{"compound": "Zr3S2Te4", "space_group": "P3m1", "system": "Hf_Zr (site 2 of 3), 1 in 12", "method": "rVV10", "remark": "doubtful", "electronic density of states near the Fermi level (within about 0.4 eV) [states/eV per atom]": 0.331}
{"compound": "Mn3Co3Ni4", "space_group": "P4mm", "method": "mBEEF", "electronic density of states near the Fermi level (within about 0.4 eV) [states/eV per atom]": 0.796, "degree of spin polarisation around EF [%]": -37.13, "maximum site-projected spin moment [μ_B]": 3.480}
{"compound": "ordered Pb2SnTe1.5Se1.5", "space_group": "C2/m", "method": "HSE06 hybrid DFT", "V/N [Å³ per atom]": 31}
{"compound": "SmTiGe", "space_group": "I4/mmm", "system": "(100) surface, 4.0 Å film", "method": "DFT (PBEsol)", "mean NN distance [Å]": 2.690, "z_max − z_min of the slab's atomic positions [Å]": 2.547, "smallest interatomic separation [Å]": 2.517}
{"compound": "Sc6InS4", "space_group": "P21/m", "system": "neutral In_S (site 2 of 2), 44-atom cell", "method": "BEEF-vdW", "electronic density of states near the Fermi level (within about 0.4 eV) [states/eV per atom]": 0.589}
{"compound": "L21 NbCo2Al", "system": "Mo_Nb, 1 in 8", "method": "PBEsol+DMFT", "long-time d-shell moment in the paramagnet (maximum over sites) [μ_B]": 0.645, "maximum instantaneous local moment of a d shell [μ_B]": 1.765}
{"compound": "YNi4GaAl2", "space_group": "R-3m", "system": "(10-10) surface, 5.8 Å film", "method": "r2SCAN meta-GGA", "surface energy γ [J/m^2]": 1.9}
{"compound": "Ga2AlP3", "space_group": "Pm", "method": "DFT-LDA", "calculated widest DOS gap near the Fermi level EF [eV]": 1.463, "calculated HOMO-LUMO gap [eV]": 1.463}